Calculated properties

- h-BN (space group P63/mmc), B on N's site next to Be on B's site, at the measured lattice, charge 0, spin 1/2, about Cs symmetry: DD-PBE0 on HSE06 geometries net spin on all the B atoms 0.72 electrons, net spin on all the Be atoms 0.09 electrons, net spin on all the N atoms 0.19 electrons
- α-quartz SiO2 (space group P3221), B on Si's site next to Zr on Si's site, charge 0, spin 1/2, about C1 symmetry: DD-PBE0 on HSE06 geometries net spin on all the B atoms -0.02 electrons, net spin on all the O atoms 1.02 electrons, net spin on all the Si atoms 0.00 electrons, net spin on all the Zr atoms 0.00 electrons
- diamond (carbon), substitutional B dopant next to a substitutional Si dopant, S = 1/2 center, net charge 0, symmetry ~C3v: r²SCAN on HSE06 geometries net spin on all the B atoms 0.29 electrons, net spin on all the C atoms 0.54 electrons, net spin on all the Si atoms 0.17 electrons
- magnesium oxide, B substituting for Mg next to N substituting for O, charge state +1, total spin 1/2, point group approx. Cs: DD-PBE0 on HSE06 geometries (remark: this charge is never the stable one) net spin on all the B atoms -0.01 electrons, net spin on all the Mg atoms 0.04 electrons, net spin on all the N atoms 0.78 electrons, net spin on all the O atoms 0.19 electrons
- tetragonal hafnium silicate (space group I4₁/amd), B substituting for Si next to Ti substituting for Hf, charge state 0, total spin 1/2, point group approx. Cs: DD-PBE0 on HSE06 geometries (remark: a lower, rearranged state exists) net spin on all the B atoms 0.00 electrons, net spin on all the Hf atoms -0.01 electrons, net spin on all the O atoms 1.04 electrons, net spin on all the Si atoms 0.00 electrons, net spin on all the Ti atoms -0.03 electrons